Computed values

compound; symmetry; system; method; remark; result
Hf-Ni-Rh compound HfNi2Rh; P4/mmm, #123; (111) surface plane; the study of adsorption in HSE06+D4 (starting from r2SCAN's structures); -; "adsorption energy ΔE_O calculated with HSE06+D4 -0.91 eV; adsorption energy ΔE_N calculated with HSE06+D4 0.11 eV; HSE06-D4 adsorption energy of N relative to that of O 1.02 eV"
magnesium beryllium telluride MgBeTe2; I-42d, #122; (102) surface plane; the study of adsorption in HSE06+D4 (starting from r2SCAN+rVV10's structures); -; "adsorption energy ΔE_O calculated with HSE06+D4 0.58 eV; adsorption energy ΔE_S calculated with HSE06+D4 0.00 eV; HSE06-D4 adsorption energy of O relative to that of S 0.586 eV"
chalcopyrite ZnSnAs2(110) surface; -; -; the study of adsorption in HSE06+D4 (starting from r2SCAN+rVV10's structures); -; "adsorption energy ΔE_O calculated with HSE06+D4 1.28 eV; adsorption energy ΔE_S calculated with HSE06+D4 -0.03 eV; HSE06-D4 adsorption energy of O relative to that of S 1.314 eV"
stannite CuZn2GaSe4; I-42m; (102) surface; the study of adsorption in HSE06+D4 (starting from r2SCAN's structures); -; "adsorption energy ΔE_O calculated with HSE06+D4 2.19 eV; adsorption energy ΔE_S calculated with HSE06+D4 0.57 eV; HSE06-D4 adsorption energy of O relative to that of S 1.616 eV"
Ca-Pd compound Ca6Pd5; I4/mmm, #139; (001) surface plane, slab: large; the study of adsorption in HSE06+D4 (starting from r2SCAN's structures); -; adsorption energy ΔE_O calculated with HSE06+D4 -2.22 eV
tungsten boride W3B; Cmcm, #63; (010) surface plane; the study of adsorption in HSE06+D4 (starting from r2SCAN's structures); -; adsorption energy ΔE_O calculated with HSE06+D4 -1.81 eV
Ta-Nb-W compound Ta5Nb2W5; C2/m, #12; (001) surface plane, slab: large; the study of adsorption in HSE06+D4 (starting from r2SCAN's structures); on one of two sides that nearly tie; adsorption energy ΔE_O calculated with HSE06+D4 -2.341 eV
tantalum tungsten boride TaWB; Cmcm, #63; (111) surface plane; the study of adsorption in HSE06+D4 (starting from r2SCAN's structures); -; adsorption energy ΔE_O calculated with HSE06+D4 -2.05 eV
Nb13W3; Amm2; (010) surface; the study of adsorption in HSE06+D4 (starting from r2SCAN's structures); -; adsorption energy ΔE_O calculated with HSE06+D4 -2.64 eV
copper tantalum niobium telluride Cu6TaNbTe8; P-4m2, #115; (001) surface plane; the study of adsorption in HSE06+D4 (starting from r2SCAN+rVV10's structures); on one of two sides that nearly tie; "adsorption energy ΔE_O calculated with HSE06+D4 1.35 eV; adsorption energy ΔE_S calculated with HSE06+D4 0.36 eV; HSE06-D4 adsorption energy of O relative to that of S 0.986 eV"
niobium gallium silicide NbGaSi; Cmcm, #63; (151) surface plane; the study of adsorption in HSE06+D4 (starting from r2SCAN's structures); -; adsorption energy ΔE_O calculated with HSE06+D4 -0.969 eV
hafnium aluminum carbide Hf3Al4C6; R-3m, #166; (0001) surface plane; the study of adsorption in HSE06+D4 (starting from r2SCAN's structures); -; adsorption energy ΔE_O calculated with HSE06+D4 1.15 eV
Sc3Rh2In3; P-62m; (10-10) surface; the study of adsorption in HSE06+D4 (starting from r2SCAN's structures); -; adsorption energy ΔE_O calculated with HSE06+D4 -1.92 eV
Zr4CN3(01-18) surface; R-3m, #166; -; the study of adsorption in HSE06+D4 (starting from r2SCAN's structures); -; adsorption energy ΔE_O calculated with HSE06+D4 -0.81 eV
Nb4SiC3(0001) surface; P63/mmc, #194; -; the study of adsorption in HSE06+D4 (starting from r2SCAN's structures); -; adsorption energy ΔE_O calculated with HSE06+D4 -1.977 eV
tantalum germanide Ta2Ge; I4/mcm, #140; (112) surface plane; the study of adsorption in HSE06+D4 (starting from r2SCAN's structures); -; adsorption energy ΔE_O calculated with HSE06+D4 -2.71 eV